DFT results

| Crystal | Space group | Case | Theory | Remark | Result |
|---|---|---|---|---|---|
| t-phase Hf₀.₅Zr₀.₅O₂ (space group P42/nmc) with 3.12 cation% Ge and 3.12 cation% Ti | - | stress-free, one quasi-random Hf15Zr15GeTiO64 cell | r2SCAN+rVV10 | - | cell volume per cation 33.23 Å3 |
| NiCp2 adsorbed on bare Cu(111) | - | coverage 1.14 per nm², intact | r2SCAN+rVV10 | - | surface distortion energy 0.02 eV; molecular deformation energy on adsorption 0.02 eV; interaction energy between the deformed adsorbate and the deformed surface -1.01 eV; nonlocal dispersion component of E_ads -0.56 eV |
| lone Ar atom on a substrate-free monolayer of hexagonal BN with one vacant N site | - | the relaxed defect's two sides differ, and one is called the upper, at the transition state for passing through | r2SCAN+rVV10 | - | height above the sheet's mid-plane 0.05 Å; lateral distance from the defect center 0.04 Å; Bader charge q on the Ar atom -0.06 e; nearest-neighbor distance from guest Ar to sheet B 2.05 Å; pore dilation (average lateral displacement of the closest sheet atoms away from the guest species) 0.49 Å; maximum atomic displacement Δr_max within the membrane 1.13 Å |
| clean Si-Co-Si trilayer-terminated CoSi₂(111) | - | surface Si atom (bonded to 2 Co and Si, and to C of the adsorbate; 0.1 Å above the adsorbate-free surface's top heavy atom) beside reacted CF (split into C (on Si) and F (on Si)), coverage 0.91 per nm² | r2SCAN+rVV10 | other products may be lower | shortest Si-Co bond distance 2.29 Å; Si-Co bond length (max) 2.37 Å; r(Si-Si) 2.55 Å; interatomic distance of the Si-C bond (substrate to adsorbate) 1.91 Å |
| indium gallium zinc oxide | R3m, rhombohedral | Sb on the In site, ordered model, charge +2, no free-carrier scattering, 1e20 defects/cm³, averaged over directions | r2SCAN + T-matrix and Boltzmann transport | this method missed its lab check on dopants that give free carriers; the real, disordered material conducts heat much less well | phonon thermal conductivity at room temperature with the defect's mass mismatch but unchanged force constants 24.7 W m⁻¹ K⁻¹ |
| amorphous mixed oxide of indium, gallium and zinc in the atomic proportions 1:1:4 | - | O atom (bonded to 1 In, 1 Ga and 2 Zn; 3.20 Å from the defect) at an O vacancy holding one H (charge +1; as H on metal; the missing O was bonded to 1 In, 1 Ga and 1 Zn; nearest metals In at 1.8 Å, Zn at 2.5 Å, Ga at 2.6 Å, In at 3.2 Å and Zn at 3.4 Å) | r²SCAN | such values missed their lab check; a learned potential made the glass | ¹⁷O quadrupole coupling constant (C_Q) 2.15 MHz; EFG asymmetry parameter η 0.74 |
| first transition state in the aqueous cleavage of the Si-O bond of Si(OCH3)2(CH2OC(O)(C(CH3)(=CH2)))-OCH3 by acid hydrolysis with H3O⁺ | - | 3 further explicit waters, etchant at 1 mol/L, associative path; at this point: Si-O forms and H transfer | B3LYP-D4/C-PCM | - | r(Si–O_leaving) 1.631 Å; absolute value of the imaginary frequency 156 1/cm; forming Si–O bond distance 2.352 Å; ∠(incoming group···central atom–leaving group) 80 deg |
| amorphous hydrogenated silicon carbide (a-SiC:H) containing 42 at.% hydrogen (Si₄₀C₄₄H₆₀ model) | - | reaction Si-C + H2 → Si-H + H-C of one molecule with one Si-C bond, at one 1.89 Å bond picked as typical, with the attacked Si bonded to 4 C, and the leaving C to 2 H and 2 Si at angles of 105°, 107° and 115° to the bond | r2SCAN on r2SCAN+rVV10 geometries | barely checked against measurements; the glass is a bond-switching model; probably about 0.2 eV too low, to judge by coupled cluster on molecules; the highest of 2 saddles | E_TS (vs. free gas + empty glass) 3.09 eV; activation energy E_a from the lowest-energy pre-reaction state at the bond 3.02 eV |
| pair of neutral Ag and Ta atoms in vacuum | - | lowest electronic state found, classical scattering by the repulsive part of the potential, by centre-of-mass energy | scalar-relativistic PBE0 | not checked against measurements | momentum transfer cross-section σ_mt at a collision energy of 100 eV 5.06 Å²; momentum transfer cross-section σ_mt at a collision energy of 300 eV 3.34 Å²; momentum transfer cross-section σ_mt at a collision energy of 1000 eV 1.97 Å²; momentum transfer cross-section σ_mt at a collision energy of 3000 eV 1.12 Å² |
| gas-phase negative ion formation via e⁻ + Zr(O)H → ZrO + H⁻ | - | - | CCSD(T)//ωB97X-D3(BJ) | not checked against measurements; some of this molecule's thresholds have a large triples correction; a ground state's spin is unsure | reaction threshold energy from thermochemistry at 0 K 1.97 eV |
| gas-phase reaction GaEt3(OMe2) → GaEt3 + Me2O | - | - | a collision-limit estimate on ωB97M(2)//PBE0-D3(BJ) | not checked against measurements | upper-limit estimate of log10(k_∞ / s⁻¹) at T = 200 °C 11.9; upper-limit estimate of log10(k_∞ / s⁻¹) at T = 300 °C 12.9 |
| zinc-blende-type AlN alloyed with Zn and Hf at cation fractions of 4.17% and 4.17%, respectively | - | stress-free, one quasi-random Al44Zn2Hf2N48 cell | HSE06 on r2SCAN+rVV10 geometries | not checked against measurements | valence band offset relative to the wurtzite phase (anion-aligned) 0.64 eV; CBM offset from the wurtzite phase with alignment at the anions -1.17 eV |